Pca2₁ HfO2 with Ga on 12.5% and Nb on 12.5% of the cation sites, stress-free, one quasi-random Hf24Ga4Nb4O64 cell, single domain, axis 1 the long one and 3 along the polarization as counted from fluorite by r²SCAN+rVV10 => elastic stiffness coefficient C33, clamped-ion contribution 460 GPa
Σ3 CSL asymmetric tilt boundary in bcc Mo (GB planes (55-4) and (-1-18), rotation axis [1-10]) by LAK + Landauer transport (remark: the same calculation in r2SCAN missed its lab check) => ASR (area-specific resistance) 0.818 fΩ m², mean reflection coefficient for electrons arriving from the (55-4) grain 48.3 %, mean reflection coefficient for electrons arriving from the (-1-18) grain 49.7 %, G/A (Landauer) 0.5995 ×10¹⁵ S/m²
the aqueous cleavage of the Si-N bond of Si(OH)2-NH in the ring Si(OH)2NH(SiH2NH)3 (a cluster model of silicon nitride) by water, 3 further explicit waters, in pure water, associative path by ωB97M-V/C-PCM//B3LYP-D4 (remark: this method missed its lab check) => free energy of the pre-reaction complex with respect to the isolated reactants at 25 °C 13.9 kJ/mol, Gibbs free energy of the first transition state (Si-O bond formation) relative to the separated reactants at 25 °C 64.2 kJ/mol, Gibbs free energy at 25 °C of adduct intermediate Int1 referenced to the infinitely separated reactants 60.6 kJ/mol, Gibbs free energy change from the isolated reactants to the second transition state (involving 3 H transfers) at 25 °C 89.8 kJ/mol, ΔG(separated reactants → adduct Int2) at 25 °C 46.8 kJ/mol, ΔG(separated reactants → Si-N cleavage TS3) at 25 °C 47.9 kJ/mol
bixbyite In2O3 in Ia-3, Na on In's site, C2-symmetric In site, neutral, 1e20 defects/cm³ by HSE06 (partly with r²SCAN force constants) + T-matrix and Boltzmann transport (remark: the same calculation in r2SCAN missed its lab check) => mean inverse phonon lifetime at 0.5 THz from the defect mass difference alone 0.0091 ns⁻¹, mean inverse phonon lifetime at 1 THz from the defect mass difference alone 0.14 ns⁻¹, mean inverse phonon lifetime at 1.5 THz from the defect mass difference alone 0.64 ns⁻¹, mean inverse phonon lifetime at 2 THz from the defect mass difference alone 1.9 ns⁻¹, mean inverse phonon lifetime at 3 THz from the defect mass difference alone 9.3 ns⁻¹, mean inverse phonon lifetime at 4 THz from the defect mass difference alone 32 ns⁻¹
Ru in place of one Si atom 3.5 Å below the Ni-terminated δ-Ni2Si(100) surface, axes b < a < c by RPBE on rescaled rev-vdW-DF2 geometries (remark: the same calculation in rev-vdW-DF2 missed its lab check on pure metals; the clean slab may be magnetic; metastable, as a structure with a displaced host atom lies lower) => E_sub (Ru replacing Si, solid Ru and Si as references) 3.05 eV
Hf0.5Zr0.5O2 (Pca2₁) doped with Ce at 6.25% of the cation sublattice, (111) film at +1% biaxial strain, one quasi-random Hf15Zr15Ce2O64 cell by r²SCAN+rVV10 => ECN of Ce 6.7, mean interatomic distance from Ce to its bonded neighbors 2.269 angstrom, ECN of Hf 6.7, mean interatomic distance from Hf to its bonded neighbors 2.142 angstrom, ECN of Zr 6.7, mean interatomic distance from Zr to its bonded neighbors 2.153 angstrom
gas-phase dissociative ionization e⁻ + NMe2 → NMe⁺ (rearranged) + CH3 + 2 e⁻, parent molecule: dimethylaminyl radical by PBE0-D3(BJ)//ωB97X-D3(BJ) (remark: not checked against measurements) => minimum energy thermochemically required for the reaction at 0 K 10.70 eV
[Cr(H2O)6]³⁺ + H3SiO4⁻ ⇌ [Cr(H3SiO4)(H2O)5]²⁺ + H2O in water, ligand, in any protonation state: silicate by PBE0-D3(BJ)/SMD//B3LYP-D4 with no outer waters (remark: the same calculation in ωB97M-V/SMD missed its lab check; the method's mean absolute error on like measurements is 8.8 log units) => log10 of the stability constant at 25 °C 21.3
TiCp adsorbed on N/Ti-terminated TiN(100) by rev-vdW-DF2 => shortest adsorbate-to-substrate Ti–N bond distance 1.92 angstrom, shortest bond between an Ti atom of the adsorbate and an Ti atom of the surface 2.98 angstrom, longest intra-adsorbate Ti-C bond length 2.40 angstrom, longest C-C bond length in the adsorbate 1.43 angstrom
aqueous cleavage of the Si-C bond of Si(OH)3-C≡CH (a cluster model of a low-k film, as made or after a plasma) by water, 3 further explicit waters, in pure water, associative path by PBE0-D3(BJ)/SMD//B3LYP-D4 (remark: this method missed its lab check) => free energy of the pre-reaction complex with respect to the isolated reactants at 25 °C 5.7 kJ/mol, ΔG‡(TS1) relative to separated reactants (Si–O formation + 2 H transfers, 25 °C) 76.4 kJ/mol, free energy of the adduct intermediate relative to the isolated reactants at 25 °C 72.0 kJ/mol, Gibbs energy at 25 °C of the second activated complex (Si–C bond scission and 2 hydrogen transfers) taking the separated reactants as zero 102.4 kJ/mol, product-complex free energy at 25 °C, referenced to the free reactants -45.1 kJ/mol
elementary step Al(CH3)3I* + * → Al(CH3)3* + I* on Cu(111) by harmonic transition-state theory on r²SCAN+rVV10//rev-vdW-DF2 (remark: the same calculation in rev-vdW-DF2 missed its lab check on barriers; only an estimate, as no saddle converged) => log10 of the backward rate constant in site⁻¹ s⁻¹ at 300 °C and unit coverages 8.0
gaseous TaHCl2, name: dichlorohydridotantalum by B2GP-PLYP-D3(BJ)//ωB97X-D3(BJ) (remark: not checked against measurements) => IP_vert 7.99 eV, IE_ad 7.75 eV, vertical first electron affinity 1.03 eV
the gas-phase reaction MoO2Br2 + Si(OH)(NH2)3 → MoO(OSi(NH2)3)(OH)Br2, second reactant: a molecular model of a silanol on nitride; surface modeled: silicon nitride by ωB97M-V//ωB97X-D3(BJ) (remark: not checked against measurements; another of the model's groups binds in the highest saddle, which may lie too low; part of the path wasn't followed, so the barrier may be higher) => activation enthalpy at 298 K relative to the separated reactants on the singlet surface 8.8 kJ/mol
cation–anion codoped Pca2₁ ZrO2 (Al on 3.12% of cation sites, F on 1.56% of anion sites), stress-free, one quasi-random Zr31AlO63F cell, uniform polarization reversal through the tetragonal structure by r²SCAN+rVV10 => average volume per cation in the transition-state structure 33.95 Å3, calculated band gap (at the transition state) 4.57 eV
Si dangling bond (backed by two Si and one Ge) with added F near the interface of SiO2 on Si0.75Ge0.25(110) strained to Si, 0.9 Å into the Si0.75Ge0.25 from interface 2 by HSE (remark: one site in one model; the site was built around H, so may be tight; a lower structure may be missing; not checked against measurements) => binding energy (positive if bound) relative to interstitial F 9.5 Å into the Si0.75Ge0.25 (Fermi level at the VBM of Si0.75Ge0.25) 2.39 eV, binding energy (positive if bound) relative to interstitial F 9.5 Å into the Si0.75Ge0.25 (Fermi level at mid-gap of Si0.75Ge0.25) 2.84 eV, binding energy (positive if bound) relative to interstitial F 9.5 Å into the Si0.75Ge0.25 (Fermi level at the CBM of Si0.75Ge0.25) 2.58 eV
h-BN in P63/mmc, interstitial Al by HSE => shortest Al–N bond length, q = +3 2.08 angstrom, shortest Al–N bond length, q = +1 2.53 angstrom, shortest Al–N bond length, q = 0 2.14 angstrom, shortest Al–B bond length, q = -1 2.01 angstrom
α-AlF3 in R-3c, O on F's site by HSE (remark: the host's gap may be too narrow; not checked against measurements) => (+/0) defect level above the top of the valence band 1.84 eV, (+/0) defect level below the bottom of the conduction band 8.70 eV, (0/-) defect level above the top of the valence band 5.19 eV, (0/-) defect level below the bottom of the conduction band 5.34 eV
Si0.5Ge0.5(100)-(2×1) slab whose dimer atoms each carry one H, reaction Si-H* + SiH(NMe2)3 → Si-SiH(NMe2)2* + HNMe2 (ligand exchange on a hydrogen-ended surface), 1.22 nm² cell by ωB97M-V//r²SCAN+rVV10 (remark: not checked against measurements; includes a rearrangement after desorption; one random arrangement of the alloy) => E_a,overall incl. desorption (largest energy increase from any state to a later one) 1.28 eV
reaction C6F14(g) + e⁻ → CF3CF2CFCF2CF2CF3(g) + F⁻(g), parent molecule: perfluorohexane by PBE0-D3(BJ)//ωB97X-D3(BJ) (remark: not checked against measurements) => minimum energy thermochemically required for the reaction at 0 K 1.39 eV
monoclinic P21/c HfO2 with 6.25% Sc substitution on the cation sublattice and, on the O sublattice, 1.56% charge-compensating plus 3.12% uncompensated vacancies, stress-free, one quasi-random Hf30Sc2O61 cell by r²SCAN+rVV10 (remark: not checked against measurements) => energy difference from the polar Pca2_1 phase, E − E(Pca2_1) -33.6 meV per formula unit
4H-SiC, interstitial Rh, net spin 2 μB at charge +1 and 1 μB at charge 0, in a metastable form at charge 0 by r²SCAN (remark: the spin is unsure; such values missed their lab check) => relaxation energy in charge state +1, from the equilibrium geometry of charge state 0 0.63 eV, relaxation energy in charge state 0, from the equilibrium geometry of charge state +1 1.27 eV
insertion reaction MoCl5 + SiCl2 → Mo(SiCl3)Cl4 in the gas phase by ωB97M-V//ωB97X-D3(BJ) (remark: this method missed its lab check on transition metals' reaction enthalpies) => ΔH of reaction at 298 K -187.5 kJ/mol, ΔG_rxn (100 °C, 1 bar) -119.0 kJ/mol, ΔG_rxn (200 °C, 1 bar) -100.1 kJ/mol, ΔG_rxn (300 °C, 1 bar) -81.4 kJ/mol, ΔG_rxn (400 °C, 1 bar) -62.7 kJ/mol
gas-phase reaction SbBr3 → SbBr2 + Br by r²SCAN-D4//PBE0-D3(BJ) => bond dissociation enthalpy (BDE) at 298 K 271.1 kJ/mol
perovskite SrTiO3:Zr (1 Zr_Ti per 4 f.u.), (111) film at +2% biaxial strain, space group P1 by GGA-PBEsol (remark: not checked against measurements; for one orientation of the dopants) => strain energy E_strain relative to the zero-stress cell 43.2 meV per formula unit, average biaxial stress (+ tensile, − compressive) 5.5 GPa
gas-phase dissociation ZnMeCl⁺ → ZnCl + CH3⁺ by ωB97M-V//ωB97X-D3(BJ) (remark: not checked against measurements) => 0 K dissociation energy 2.62 eV
gas-phase dissociative ionization e⁻ + BMe2(NHMe) → BMe2 + NHMe⁺ (rearranged) + 2 e⁻ by PBE0-D3(BJ)//ωB97X-D3(BJ) (remark: not checked against measurements) => minimum energy thermochemically required for the reaction at 0 K 11.50 eV
single gas-phase pair of neutral Mo and Ir atoms, lowest electronic state found, spin-unrestricted by scalar-relativistic r²SCAN => net number of unpaired spins at a separation of 1.6 Å 3, net number of unpaired spins at a separation of 1.8 Å 3, net number of unpaired spins at a separation of 2 Å 3
amorphous In-Ga mixed oxide with a molar In-to-Ga ratio of 2:1, O atom (bonded to 4 In; 3.92 Å from the defect) at an O vacancy holding one H (charge +1; as H on metal; the missing O was bonded to 2 In and 1 Ga; nearest metals In at 2.0 Å, In at 2.1 Å, Ga at 2.8 Å, In at 3.1 Å and Ga at 3.2 Å) by r²SCAN (remark: such values missed their lab check; a learned potential made the glass; includes a lasting rearrangement of the glass; the sign means little, as η is near 1) => ¹⁷O NMR quadrupolar coupling parameter C_Q -2.87 MHz, quadrupole asymmetry parameter η 0.97
AlCl3I adsorbed on Al-terminated Al3Ti(110) by RPBE//rev-vdW-DF2 (remark: the same calculation in rev-vdW-DF2 missed its lab check; some starts fell apart, so it may be short-lived) => formation energy relative to Al(s), HCl(g), HI(g) and H2(g) -4.67 eV
Ge–Si bond cleavage in GeH2(SiH3)-SiH3 (a cluster model of SiGe) by H3PO4 in aqueous solution, 3 further explicit waters, etchant at 1 mol/L, direct path with no adduct by PBE0-D3(BJ)/SMD//B3LYP-D4 (remark: this method missed its lab check; ωB97M-V's barriers for Ge and SiGe are far above those from measured etch rates) => free energy of activation ΔG_act (25 °C, max. rise from reactants or any prior minimum) 179.5 kJ/mol, decadic logarithm of the Eyring–Polanyi rate per bond in s⁻¹ at 25 °C with etchant at 1 mol dm⁻³ -18.7
the reaction CH3C(CH2)OH* → CH3C(CH)OH* + H* on Al-terminated RuAl(100) by optB88-vdW//rev-vdW-DF2 (remark: the same calculation in rev-vdW-DF2 missed its lab check) => energy barrier for the surface reaction from the adsorbed initial state 1.62 eV, E_TS relative to the gas-phase reactant 0.14 eV
a-SiO2 with an OH site density of 4.1 sites/nm², reaction Ru(chd)(CO)3 → Ru(chd)(CO)2* + CO (Ru(chd)(CO)3 = tricarbonyl(1,3-cyclohexadiene)ruthenium) at a full inhibitor layer of acetic acid (bound by AcOH + OH* → C2H3O2* + H2O; 3.4 per nm²), 1.45 nm² cell by ωB97M-V//r²SCAN+rVV10 (remark: not checked against measurements; one patch of a glass that a learned potential made; the slab has a lower form) => TS energy relative to separated reactants 0.68 eV, activation barrier from the adsorbed state 1.48 eV, ΔE_TS, inhibited minus uninhibited surface, each at its best site 0.08 eV, reaction energy to the adsorbed products, relative to the separated reactants 0.35 eV, reaction energy to the fully separated products, referenced to the separated reactants 0.65 eV